crystal & system & method & remark & lg(r$_{net}$ / s⁻¹) per site, competing pathways excluded, T = 150 °C & lg(r$_{net}$ / s⁻¹) per site, competing pathways excluded, T = 250 °C & lg(r$_{net}$ / s⁻¹) per site, competing pathways excluded, T = 350 °C \\
\hline
a-SiO$_2$ with a surface OH coverage of 4.1 per nm² & reaction [C2H3O2]* + Hf(NEtMe)4 → NEtMe* + [C2H3O2]Hf(NEtMe)3 (Hf(NEtMe)4 = tetrakis(ethylmethylamido)hafnium) at a full inhibitor layer of acetic acid (bound by AcOH + OH* → C2H3O2* + H2O; 3.4 per nm²), less one molecule per cell,, 1.45 nm² cell, gas at 10 Pa & transition-state theory on r2SCAN+rVV10 & not checked against measurements; from a constrained structure, not a true saddle; one patch of a glass that a learned potential made; the slab has a lower form; with estimated vibrations & -5.2 & -5.8 & -6.1 \\